Computed values

* Y-substituted wurtzite AlN (33.3% cation-site substitution), cell and ions relaxed to zero stress, one Al32Y16N48 SQS cell, single ferroelectric domain: DFT (PBEsol) (remark: not checked against measurements) piezoelectric tensor element e33 2.23 C/m², piezoelectric tensor element e31 -0.82 C/m², piezoelectric tensor element e15 -0.42 C/m², e31,f -2.11 C/m²
* ZnInGaO4 (space group R3m), V_O, 1×10²⁰ cm⁻³ neutral defects on Ga1In3-coordinated oxygen sites of the ordered structure: PBEsol (partly with r²SCAN force constants) + T-matrix and Boltzmann transport (remark: the same calculation in r2SCAN missed its lab check; the real, disordered material conducts heat much less well; a lower structure may have been missed; this charge state may not be the stable one) in-plane (⊥ c) lattice thermal conductivity at 300 K 17.4 W/mK, κ_ph(300 K) along c 13.4 W/mK
* Sb in place of one Mo atom 2.1 Å below the Mo(110) surface: RPBE on rescaled rev-vdW-DF2 geometries (remark: the same calculation in rev-vdW-DF2 missed its lab check on pure metals) reaction energy of Sb-for-Mo substitution by SbH3 gas, with 3/2 H2(g) and solid Mo as by-products 0.10 eV, segregation energy relative to the equivalent site 4.4 Å below the surface (negative if this site is favored) 0.26 eV
* thermal ALD of Ru on Ru(0001) from Ru(CH2CHCH2)2(cod), then (CH3)2NNH2, doses: 10 Pa for 2 s then 100 Pa for 10 s, with 5 s purges, cod: 1,5-cyclooctadiene: a mean-field microkinetic model on optB88-vdW//rev-vdW-DF2 (worse than guessing on published processes) (remark: this model missed its lab check; the model has no sink for the precursor's carbon, so any that stays limits growth; self-limited growth, with solid C favoured) net number of Ru atoms deposited per unit area per cycle at 400 °C 0.18 atoms/nm²
* electron-attachment-induced NCO loss from gas-phase LaCl2(NCO) giving LaCl2⁻: PBE0-D3(BJ)//ωB97X-D3(BJ) (remark: not checked against measurements) thermodynamic threshold (T = 0 K) 4.04 eV
* Pca2₁ HfO2 with 6.25% Gd on cation sites, compensated by vacancies on 1.56% of O sites, (111) film, in-plane biaxial strain -2%, a single quasi-random Hf30Gd2O63 configuration: DFT-LDA (remark: not checked against measurements) ⟨ε^S⟩, static relative permittivity 20.6, out-of-plane static dielectric constant at fixed strain 21.5, ε_∞ (mean) 5.12, static dielectric constant along the long a axis at fixed strain 18.2, clamped static relative permittivity along b 22.0, ε_c at fixed strain (static, polar axis) 21.7
* one Ir atom on a free-standing pristine WSe2 monolayer with the trigonal prismatic 1H structure: RPBE on r²SCAN+rVV10 geometries (remark: not checked against measurements) penetration barrier through the sheet from the most stable site 1.56 eV
* pristine CoSi2(111) terminated by a complete Si–Co–Si triple layer, C atom (bonded to O and Co, and to Co of the surface) of intact adsorbed CoCp(CO)2, at a coverage of 0.91/nm²: r²SCAN+rVV10 (remark: partly dissociated, with a bond stretched by over 18%) bond length d(C-O) 1.18 Å, bond length d(C-Co) 2.07 Å, adsorbate–surface C–Co bond length 1.80 Å, z coordinate relative to the highest non-hydrogen atom of the slab without adsorbate 1.6 Å
* zinc-blende BP (space group F-43m), F on P's site, neutral, F relaxed off the site: r2SCAN meta-GGA F self-force constant along the softest principal axis 3.1 eV/Å², on-site force constant of F along the intermediate principal axis 3.1 eV/Å², largest eigenvalue of the on-site force-constant matrix of F 19.1 eV/Å²
* a-In-Zn-O (cation ratio In:Zn = 1:1), O atom (neighbours Zn at 1.93 Å (which has 4 O), Zn at 1.97 Å (4 O), In at 2.09 Å (5 O); 2.53 Å from the defect) at interstitial H (charge 0; as H on metal; nearest metals Zn at 1.7 Å, In at 2.2 Å, Zn at 2.3 Å, In at 2.6 Å and Zn at 2.9 Å): HSE06 on r²SCAN geometries (remark: a learned potential made the glass; the structure isn't a minimum in HSE06; this form is never the stable one in HSE06) s contribution to the local spin moment in the PAW sphere 0.003 electrons, p-projected spin density integrated over the atomic PAW sphere 0.100 electrons
* 3C-SiC (F-43m) with Ge on 3.7% of the Si sites (1.8×10²¹ cm⁻³), periodic array of neutral dopants, at the undoped r2SCAN lattice, no spin-orbit coupling: TASK on r²SCAN geometries (remark: the same calculation in HSE06 missed its lab check) calculated ΔE_g on doping (host-like band edges) 0.008 eV
* one Ag atom on free-standing monolayer 1H-WSe2 with one W vacancy: r²SCAN+rVV10 (remark: this method missed its lab check) depth of the deepest binding site below the free-atom energy (positive if bound) 3.32 eV, energy at the penetration transition state, referenced to the free atom -3.28 eV, E_f at the lowest-energy site (μ_Ag = bulk Ag) -0.15 eV, transition-state energy for passing through the sheet, relative to bulk Ag -0.12 eV, energy of the lowest-energy site referenced to the adatom on the pristine sheet -2.61 eV, energy difference between the penetration transition state and an adatom on the pristine sheet, positive if the transition state is higher -2.57 eV
* PF3/IrSi(011), Si-terminated, axes b < a < c: detailed balance with unit sticking on optB88-vdW//rev-vdW-DF2 (remark: the same calculation in rev-vdW-DF2 missed its lab check on binding energies) log10 k_des (s⁻¹) at 200 °C 4.1, log10 k_des (s⁻¹) at 300 °C 6.3, log10 k_des (s⁻¹) at 400 °C 7.7
* bare (100) face of TiN, surface Ti atom (bonded to 5 N, and to C of the adsorbate; 0.1 Å above the adsorbate-free surface's top heavy atom) beside intact adsorbed Mo(CO)6, at a coverage of 0.86/nm²: RPBE ΔSCF on r²SCAN+rVV10 geometries (remark: its lab check passed, but had no case like this) Ti 2p3/2 BE shift from the substrate signal -0.07 eV
* gaseous ZrCl(OH)2, name: chlorodihydroxozirconium: ωB97M-V without VV10//ωB97X-D3(BJ) μ 3.31 D
* polar orthorhombic (Pca21) HfO2 with C on 6.25% of the cation sites, stress-free, one quasi-random Hf30C2O64 cell, uniform polarization reversal with oxygen crossing the cation planes, through Pbcm: r²SCAN+rVV10 (remark: not checked against measurements) barrier height for polarization switching 256.0 meV per formula unit, ΔE(reversed − initial), same dopant site occupancy 0.0 meV per formula unit, c-axis spontaneous polarization, half the polarization change on switching 72.2 μC/cm2